Cs2LiIrF6 in Fm-3m, no. 225 | r2SCAN | density 6.10 g/cm^3 | E_compound − E_competing phases 56 meV/atom | E_coh 4.05 eV per atom
Rb2Ni2F9 in Pm-3m, no. 221 | r2SCAN+U | density 3.65 g/cm^3 | E_compound − E_competing phases 114 meV/atom
Ag5Hg2Cl9 in C2/m, no. 12 | r2SCAN | density 5.42 g/cm^3 | E_compound − E_competing phases 18 meV/atom | E_coh 2.35 eV per atom
Cr2MnSb3 in P63/mcm | r2SCAN | density 6.77 g/cm^3 | E_compound − E_competing phases 19 meV/atom | E_coh 3.13 eV per atom | electronic DOS g(EF) 0.35 per eV per atom
BaMgCl4 in I4_1/a, no. 88 | r2SCAN+rVV10 | density 2.97 g/cm^3 | E_compound − E_competing phases 41 meV/atom | E_coh 4.14 eV per atom
LiCrCl2F in Pmmm | r2SCAN+U | density 2.91 g/cm^3 | E_compound − E_competing phases 390 meV/atom
Ni2Sb3Te in R-3 | r2SCAN | density 8.12 g/cm^3 | E_compound − E_competing phases 71 meV/atom | E_coh 3.34 eV per atom | electronic DOS g(EF) 0.43 per eV per atom
KLi2P in Pmmn, no. 59 | LAK | density 1.64 g/cm^3 | E_compound − E_competing phases -24 meV/atom
hexagonal La2O3 in P-3m1, no. 164, non-spin-polarized | PBE | density 6.50 g/cm^3 | E_coh 6.96 eV per atom; vs measured: La2O3 (P-3m1): density = 6.51 g/cm³ (approximate), cohesive energy = 7.052 eV per atom (heats of formation)
MnCu2Zn in Fm-3m, no. 225 | r2SCAN | density 8.05 g/cm^3 | E_coh 3.20 eV per atom | electronic DOS g(EF) 0.40 per eV per atom
Sc3CoC4 in Immm | r2SCAN | density 4.55 g/cm^3 | E_compound − E_competing phases -50 meV/atom | E_coh 6.44 eV per atom | electronic DOS g(EF) 0.26 per eV per atom
NaIr3O4 in Pm-3n, no. 223 | PBE | density 11.92 g/cm^3 | E_coh 5.10 eV per atom | electronic DOS g(EF) 1.12 per eV per atom
Rb3Co2O5 in P1, no. 1 | r2SCAN+U | density 3.42 g/cm^3 | E_compound − E_competing phases 51 meV/atom
Gd2AsI2 in P-3m1, no. 164 | r2SCAN+rVV10 | density 6.62 g/cm^3 | E_compound − E_competing phases -66 meV/atom | E_coh 4.60 eV per atom | electronic DOS g(EF) 0.33 per eV per atom
Nd2InGe2 in P4/mbm, no. 127 | r2SCAN | density 7.36 g/cm^3 | E_compound − E_competing phases -26 meV/atom | electronic DOS g(EF) 0.41 per eV per atom
Li2Mn(OH)6 in P1, no. 1 | r2SCAN+rVV10 | density 2.73 g/cm^3 | E_compound − E_competing phases 44 meV/atom | E_coh 4.04 eV per atom